{"formula": "O4SiSn", "sg": "P21", "case": "+1.5% uniaxial strain along [001]", "xc": "GGA-PBE", "strain energy E_s [meV atom⁻¹]": 0.382, "stress along the uniaxial loading direction (positive for tension) [GPa]": 0.372}
{"formula": "Heusler MnPd2Sb", "sg": "Fm-3m", "case": "+1.6% uniaxial strain along [001]", "xc": "MACE-MPA-0 (machine-learned potential)", "strain energy E_s [meV atom⁻¹]": 0.150, "stress along the uniaxial loading direction (positive for tension) [GPa]": 0.181}
{"formula": "GaAl2N3", "sg": "C222", "case": "+1% biaxial strain in the (100) plane", "xc": "PET-OMat-S (machine-learned potential)", "strain energy E_s [meV atom⁻¹]": 1.998, "average in-plane normal stress (+ tensile, − compressive) [GPa]": 2.793}
{"formula": "GeN8Si5", "sg": "Pm", "case": "+3% biaxial strain in the (001) plane", "xc": "MACE-MPA-0 (machine-learned potential)", "strain energy E_s [meV atom⁻¹]": 24.58, "average in-plane normal stress (+ tensile, − compressive) [GPa]": 11.51}
{"formula": "rock-salt TiN", "sg": "Fm-3m", "case": "-0.75% uniaxial strain along [111]", "xc": "PET-MAD-S 1.6 (machine-learned potential)", "strain energy E_s [meV atom⁻¹]": 0.542, "stress along the uniaxial loading direction (positive for tension) [GPa]": -2.357}
{"formula": "MnP-type iron monophosphide", "case": "+3% biaxial strain in the (010) plane", "xc": "SevenNet-l3i5 (machine-learned potential)", "strain energy E_s [meV atom⁻¹]": 14.76, "average in-plane normal stress (+ tensile, − compressive) [GPa]": 7.495}
{"formula": "C2GeSi", "sg": "P3m1", "case": "+3.6% biaxial strain in the (11-20) plane", "xc": "GFN1-xTB (tight binding)", "strain energy E_s [meV atom⁻¹]": 37.55, "average in-plane normal stress (+ tensile, − compressive) [GPa]": 13.43}
{"formula": "As2GaIn", "sg": "P3m1", "case": "-3% biaxial strain in the (10-10) plane, other dimensions held", "xc": "PET-OMat-S (machine-learned potential)", "strain energy E_s [meV atom⁻¹]": 19.99, "average in-plane normal stress (+ tensile, − compressive) [GPa]": -4.352}
{"formula": "AsGa4P3", "sg": "P-43m", "case": "-1.2% uniaxial strain along [110]", "xc": "PET-MAD-S 1.6 (machine-learned potential)", "strain energy E_s [meV atom⁻¹]": 1.149, "stress along the uniaxial loading direction (positive for tension) [GPa]": -1.484}
{"formula": "W2Te3S", "case": "sheet, -1.5% biaxial strain in its plane", "xc": "Stillinger-Weber (force field)", "strain energy E_s [meV atom⁻¹]": 5.430, "average in-plane stress (tensile positive) [N/m]": -1.735}
{"formula": "tetraindium triselenide", "sg": "Pnnm", "case": "+1.2% biaxial strain in the (001) plane", "xc": "PET-OMAD-S (machine-learned potential)", "strain energy E_s [meV atom⁻¹]": 1.150, "average in-plane normal stress (+ tensile, − compressive) [GPa]": 0.578}
{"formula": "layered perovskite strontium pyroniobate", "sg": "Cmc21", "case": "-1.5% biaxial strain in the (100) plane, other dimensions held", "xc": "PET-OMAD-S (machine-learned potential)", "strain energy E_s [meV atom⁻¹]": 3.892, "average in-plane normal stress (+ tensile, − compressive) [GPa]": -3.141}